First-principles data

Q: What does r2SCAN meta-GGA give for Ba3V2O3S4 [P63]?
A: The computed band gap is 0.3 eV.

Q: What does HSE06 hybrid DFT give for a random alloy of Hf0.625Zr0.375SiO4 [I41/amd]?
A: The computed band gap is 6.6 eV.

Task: estimate the HSE06 hybrid DFT result for a random substitutional alloy of Fe0.5V1.5O3 [C2/c].
Answer: computed band gap 2.0 eV

Task: estimate the HSE06 hybrid DFT result for a random substitutional alloy of Sr0.214Ba1.786In2O5 [Ima2].
Answer: computed band gap 2.2 eV

Task: estimate the HSE06 hybrid DFT result for a random substitutional alloy of CuB0.625In0.375S2 [I-42d].
Answer: computed band gap 2.5 eV

Q: What does HSE06 hybrid DFT give for a random substitutional alloy of La0.262Y0.738OF [P4/nmm]?
A: The computed band gap is 6.3 eV.

Q: What does HSE06 hybrid DFT give for a random substitutional alloy of Cd0.745Zn0.255S [F-43m]?
A: The computed band gap is 2.3 eV.

Q: What does r2SCAN meta-GGA give for orthorhombic Pd3S [Cmcm]?
A: The computed band gap is 0.0 eV.